Q: What does N12 give for the neutral tellurium vacancy in S2SnTe2Zr (space group P-3m1) (24-atom cell, from the pure elements) (remark: doubtful: it includes the strain energy of another functional's geometry)?
A: The defect formation energy is 0.05 eV.

Q: What does DFT-PBEsol give for a lead-for-copper substitution (site 2 of 2) in famatinite Cu3S4Sb (1 in 12)?
A: The average DOS within approximately ±0.4 eV of the Fermi level is 0.403 states/eV per atom.

Q: What does DFT-PBEsol give for CaAg4P2 (space group P42/mnm)?
A: The wavenumber of the lowest-lying optical phonon at the Brillouin zone centre (negative if imaginary) is 58.13 1/cm.

Q: What does vdW-DF2 give for La4O4S3Se (space group Cm) (remark: doubtful: it includes the strain energy of another functional's geometry)?
A: The excess enthalpy over a mechanical mixture of Cmce LaSO and Cmce LaSeO is 4.381 meV atom⁻¹.

Q: What does DFT-r2SCAN give for the AgCu2 (110) surface (space group I4/mmm) (7.7 Å film)?
A: The E_surf is 1.33 J/m2.

Task: estimate the DFT-r2SCAN result for a neutral silver-on-aluminum antisite in AgAl2AuO4 (space group P-6m2) (32-atom cell) (remark: doubtful: the moment doesn't fit the electron count, so bands are partly filled on this k-mesh).
Answer: total magnetic moment per cell 0.608 μB and largest local magnetic moment (spin contribution) 0.278 μB

Task: estimate the DFT-r2SCAN result for the CuNb6Ni (100) surface (space group I4/mmm) (6.9 Å film).
Answer: work function 4.40 eV

Task: estimate the DFT-PBEsol result for a neutral yttrium-on-gallium antisite in GaSrY (space group P4/nmm) (24-atom cell, from the pure elements).
Answer: defect formation energy 3.16 eV